Compound  Symmetry  Functional  Remark  Highest optical phonon frequency at Γ [cm^-1]
Zr$_{4}$NO  I4$_{1}$md, tetragonal  SevenNet-0 (machine-learned potential)  without LO-TO splitting  512
Sc$_{4}$AsTe$_{3}$  I4/mmm, tetragonal  DFT-PBEsol  without LO-TO splitting  261
Sc$_{2}$Ir$_{3}$Ga  P$\bar{3}$m1, trigonal  PET-MAD-S 1.6 (machine-learned potential)  without LO-TO splitting  302
CaHgI2  R-3m, No. 166  WC  doubtful: it relaxed to a cell whose proportions differ from the given one's by over 8%; without LO-TO splitting  231